Computed values

r2SCAN+rVV10 predicts that the reaction [C4H9S]* + Y(MeCp)3 → MeCp* + [C4H9S]Y(MeCp)2 (Y(MeCp)3 = tris(methylcyclopentadienyl)yttrium) at a full inhibitor layer of butanethiol (bound by BuSH + OH* → C4H9S* + H2O; 3.3 per nm²) on amorphous HfO2 with 6.7×10¹⁴ OH/cm² (1.19 nm² periodic slab model) (remark: not checked against measurements; from a constrained structure, not a true saddle; one patch of a glass that a learned potential made) has an ETS relative to the separated reactants of 0.36 eV. rev-vdW-DF2//r2SCAN+rVV10 gives the reaction [C2H3O2]* + HfCp2Me2 → Me* + [C2H3O2]Hf(C5H5)2Me* (HfCp2Me2 = bis(cyclopentadienyl)dimethylhafnium) at a full inhibitor layer of acetic acid (bound by AcOH → C2H3O2* + ½ H2; 7.6 per nm²), less one molecule per cell, on clean (0001) facet of Ru (1.57 nm² periodic slab model) (remark: not checked against measurements; an unconfirmed saddle) an ETS relative to the separated reactants of 1.79 eV and an Ea from the adsorbed state of 2.21 eV. r2SCAN+rVV10 predicts that the reaction RuO4 → RuO3* + O* at a full inhibitor layer of 1-hexyne (bound by BuCCH → C6H9* + ½ H2; 5.6 per nm²) on bare TiN(100) (1.78 nm² cell) (remark: not checked against measurements; a surface atom is drawn up, over an unknown barrier; the inhibitors move aside, over an unknown barrier; the top may be a constrained point on the way into the layer; the top of the way in, as none of the reaction's own was located) has an ETS relative to the separated reactants of -0.66 eV and a change in transition-state energy on inhibition, inhibited minus uninhibited, most favourable site on each surface of 6.32 eV. rev-vdW-DF2//r2SCAN+rVV10 gives the reaction MoCl5 → MoCl4* + Cl* at a full inhibitor layer of CF3C2H4SH (bound by CF3C2H4SH → C3H4SF3* + ½ H2; 6.1 per nm²) on clean (110) facet of W (1.48 nm² periodic slab model) (remark: not checked against measurements; an inhibitor lifts off the surface, over an unknown barrier; includes a rearrangement of the surface; the inhibitors move aside, over an unknown barrier; the top may be a constrained point on the way into the layer) an ETS relative to the separated reactants of 3.52 eV and a change in transition-state energy on inhibition, inhibited minus uninhibited, most favourable site on each surface of 9.65 eV. RPBE//r2SCAN+rVV10 gives the reaction Ru(acac)2(CO)2 → C12H13O6Ru* + H* (by C-H scission; Ru(acac)2(CO)2 = bis(acetylacetonato)dicarbonylruthenium) on bare Cu(111) (1.48 nm² cell) (remark: r2SCAN+rVV10 missed its lab check on barriers) an ETS relative to the separated reactants of 3.36 eV. r2SCAN+rVV10 predicts that the reaction CoCp(CO)2 → Co(C5H5)(CO)* + CO (CoCp(CO)2 = dicarbonyl(cyclopentadienyl)cobalt) at a full inhibitor layer of bis(dimethylamino)dimethylsilane (bound by SiMe2(NMe2)2 + H* → SiC4H12N* + C2H7N; 2.1 per nm²), less one molecule per cell, on amorphous SiO2 with 4.1 OH per nm² (1.45 nm² cell) (remark: not checked against measurements; one patch of a glass that a learned potential made; the reference layer relaxed to a lower form; the slab has a lower form) has an ETS relative to the separated reactants of 1.50 eV, an Ea from the adsorbed state of 2.16 eV, a change in transition-state energy on inhibition, inhibited minus uninhibited, most favourable site on each surface of 0.24 eV, a ΔEr for forming the adsorbed products from the non-interacting reactants of 1.47 eV and an E(separated products) − E(separated reactants) of 1.70 eV.